Simulation summary

According to SevenNet-l3i5 (machine-learned potential), Cd5OS4 (I-4m2, #119) has a volume of 24.0 Å³/atom.
At the BEEF-vdW level, BaCd2Ge2 (I4/mmm) shows a density of states within about 0.2 eV of the Fermi level of 0.419 states/eV per atom.
At the hybrid DFT (HSE06) level, Mg4ZnS2Te3 (R3m, #160) shows a volume of 28.1 Å³/atom.
At the DFT (r2SCAN) level, Mg2NbO3 (C2/m) shows a formation energy of -2.59 eV/atom.
At the DFT (PBEsol) level, Hf4PdAg (Cmmm, #65) shows a volume of 19.4 Å³/atom.
According to DFT (r2SCAN), K3RbIn2Sb2 (Pm, #6) has a theoretical band gap of 0.31 eV.
At the DFT-LDA level, Ti2HgI2Br2 (C2/m, #12) shows a volume of 26.5 Å³/atom.
According to CHGNet 0.3.0 (machine-learned potential), Hf3CO2 (Immm, #71) has a lowest optical phonon at the zone centre (negative if imaginary) of -74.98 cm⁻¹.
At the DFT (r2SCAN) level, Al2PAs (Pmc2_1, #26) (2 GPa) shows a lattice constant a of 3.902 Å, a lattice constant b of 6.758 Å, a lattice constant c of 6.416 Å, a density of 3.138 g/cm³, a mean distance to the nearest neighbour of 2.373 Å and a shortest distance from Al to its first shell of neighbours of 2.353 Å.
At the DFT (PBEsol) level, Ti2Pt2NiCuAl2 (P-4m2, #115) shows a formation energy of -0.76 eV/atom.
At the r²SCAN+D3(BJ) level, wurtzite AlSb shows a theoretical band gap of 1.41 eV. When AlSb (zincblende, F-43m) is measured, the band gap is 1.6 eV (0 K).
At the PET-OMat-S (machine-learned potential) level, SnPbGe2 (P3m1, #156) shows a volume of 31.8 Å³/atom.
At the PET-OMAD-S (machine-learned potential) level, InAl4As4Sb (Imm2, #44) (remark: without LO-TO splitting) shows a highest zone-center phonon frequency of 364 cm-1.
At the DFT (PBEsol) level, CoB2 (Pmmn, #59) shows a volume of 7.6 Å³/atom.
At the DFT (PBEsol) level, MgYPd2 (Fm-3m) shows a bulk modulus of 100 GPa.
According to DFT (PBEsol), NaPbSeCl (R3m, #160) has a mean electron effective mass of 0.33 m_e.
According to PET-MAD-S 1.6 (machine-learned potential), Ba2WO5 (Pnma, #62) (uniaxial strain ∥ [001]: +3%) has an energy relative to the unstrained cell of 4.834 meV/atom and a uniaxial stress, positive in tension of 3.370 GPa.
At the PET-OMAD-S (machine-learned potential) level, BaPtGa3 (I4mm, #107) (remark: without LO-TO splitting) shows a highest zone-center phonon frequency of 186 cm-1.
According to DFT (PBEsol), NbZrMo4 (F-43m, #216) (remark: without LO-TO splitting) has a highest zone-center phonon frequency of 352 cm-1.
According to DFT-LDA, GaIn4P2As3 (Imm2, #44) (ε_biax = +3% in the (001) plane) has a volume of 26.0 Å³/atom.
At the r²SCAN+D3(BJ)-ATM level, SrCdSSe (R3m, #160) shows a volume of 24.8 Å³/atom.
According to DFT (PBEsol), ZnGa3Al4 (Imm2, #44) (remark: without LO-TO splitting) has a highest zone-center phonon frequency of 335 cm-1.
According to DFT (r2SCAN), SiS2 (Pnnm) has a lowest optical phonon at the zone centre (negative if imaginary) of -184.2 cm⁻¹.
At the DFT (PBEsol) level, NaKHgTe (F-43m) shows a formation energy of -0.66 eV/atom.
According to DD-RSH-CAM, YLuV2O8 (I-4, #82) (at the lattice parameters of LuInV2O8) has a theoretical band gap of 5.48 eV.
At the SevenNet-0 (machine-learned potential) level, Ba2SrTl2AsP3 (Cm, #8) shows a bulk modulus of 33 GPa.
At the SevenNet-l3i5 (machine-learned potential) level, La2Rh4CoNiB2 (I4/mmm, #139) shows a formation energy of -0.56 eV/atom.
At the MACE-MPA-0 (machine-learned potential) level, BaBeSiO4 (Cm, #8) shows a formation energy of -3.08 eV/atom.
At the DFT (r2SCAN) level, ScInN2 (P-4m2) shows a lattice constant a of 3.515 Å, a lattice constant c of 4.881 Å, a density of 5.172 g/cm³, a mean distance to the nearest neighbour of 2.123 Å, a shortest distance from N to its first shell of neighbours of 2.106 Å and a longest distance from N to its first shell of neighbours of 2.174 Å.
According to AM05+SOC, B2 VRu (Pm-3m, #221) has a density of states within about 0.2 eV of the Fermi level of 1.666 states/eV per atom.
According to DFT (PBEsol), In2Ga4AsP3Bi2 (C2, #5) has a volume of 25.8 Å³/atom.
According to DFT-LDA, Li3Hg2In3Te8 (P-4, #81) has a hole mass (harmonic mean over directions) of 0.236 m_e.